Q: What does PBEsol ΔSCF on r²SCAN+rVV10 geometries give for a C atom (in C6H18HfN3; bonded to 3 H and N; C-N 1.47 Å; one of 5 alike) of the adsorbed product of the step Hf(NMe2)4 → Hf(NMe2)3* + NMe2* on clean Mo(110) surface (at a coverage of 0.89/nm²) (remark: its lab check passed, but had no case like this; the product may have lower forms)?
A: The BE(C 1s) relative to the Fermi edge with single-line experimental calibration is 285.52 eV.

Q: What does RPBE//rev-vdW-DF2 give for the reaction Ru(acac)3* → Ru(CH3C(O)CHC(CH2)O)(acac)2* + H* on Ru(0001) precovered with 1.3 acac per nm² (1.59 nm² cell, acac: acetylacetonate) (remark: any barrier to entering the layer is left out)?
A: The apparent activation energy relative to the gas-phase reactant is 2.43 eV.

Q: What does ωB97M(2)//PBE0-D3(BJ) give for the gas-phase reaction SiMe3Cl + H2O → SiMe3(OH) + HCl (remark: not checked against measurements; the barrier from the reactants' complex may be much higher)?
A: The one-step barrier height in enthalpy at 298 K with respect to the free reactants is 106.2 kJ/mol.

Task: estimate the HSE06-D3(BJ)//r²SCAN+rVV10 result for the reaction H* + H* → H2(g) (recombinative desorption) at two top atoms that surface each other across a trough (Ga-H and N-H) on otherwise adsorbate-free GaN(10-10) surface (1.32 nm² supercell) (remark: r2SCAN+rVV10 missed its lab check on barriers).
Answer: activation energy 1.46 eV, Eb,rev referenced to the adsorbed products 0.13 eV and Ea,overall incl. desorption (largest energy increase from any state to a later one) 1.52 eV